Compound & Functional & Remark & Allen-Feldman thermal conductivity at 300 K [W/(m K)] & Thermal diffusivity at 300 K [mm²/s] \\
\hline
amorphous Ge$_{19}$Te$_{44}$S$_{37}$ & r²SCAN+rVV10 & a learned potential made the glass; the alloy has partly unmixed; this method failed its lab check; its conductivities tend to be low & 0.139 & 0.115 \\
amorphous Ge44Si22Se34 & r²SCAN+rVV10 & a learned potential made the glass; this method failed its lab check; its conductivities tend to be low & 0.250 & 0.163 \\
amorphous 69.1HfO$_{2}$–26.2SiO$_{2}$–4.7Al$_{2}$O$_{3}$ (mol%) & r²SCAN+rVV10 & a learned potential made the glass; this method failed its lab check; its conductivities tend to be low & 0.721 & 0.305 \\
amorphous 84.4HfO$_{2}$–9.2Lu$_{2}$O$_{3}$–6.4Al$_{2}$O$_{3}$ (mol%) & r²SCAN+rVV10 & a learned potential made the glass; this method failed its lab check; its conductivities tend to be low & 0.805 & 0.321 \\
amorphous Sb19Ge12Se69 & r²SCAN+rVV10 & a learned potential made the glass; this method failed its lab check; its conductivities tend to be low & 0.145 & 0.111 \\
amorphous Ge19Te47S34 & r²SCAN+rVV10 & a learned potential made the glass; this method failed its lab check; its conductivities tend to be low & 0.127 & 0.105 \\
amorphous 50.5La$_{2}$O$_{3}$–29.7Al$_{2}$O$_{3}$–19.8ZrO$_{2}$ (mol%) & r²SCAN+rVV10 & a learned potential made the glass; this method failed its lab check; its conductivities tend to be low & 0.770 & 0.357 \\
amorphous Zr$_{0.54}$Y$_{0.46}$O$_{1.64}$N$_{0.086}$ & r²SCAN+rVV10 & a learned potential made the glass; this method failed its lab check; its conductivities tend to be low & 0.953 & 0.402 \\